Computed values

Zr6In2N (P4/mmm, No. 123)
functional: HSE06
remark: doubtful: it includes the strain energy of another functional's geometry
formation energy: -0.64 eV/atom